Simulation summary

We ran r2SCAN meta-GGA on the recoil ejection of SiHCl from the surface of H-passivated Si$_{0.5}$Ge$_{0.5}$(100)-2×1 (one H on every dimer atom) after an uptake of 3.3 HCl/nm² (COM kick to SiHCl along the outward normal, 2 Si-Ge bonds to slab, group's Si at depth 3.49 Å from topmost atom, A$_{cell}$ = 1.22 nm², T = 0 K) and found that its mean length of its Si-Ge bonds to the surface (before the kick) is 2.35 Å, its Si-H bond length within the group (before the kick) is 1.49 Å, its Si-Cl bond length within the group (before the kick) is 2.06 Å and its total Bader charge of the group (before the kick) is 0.16 e.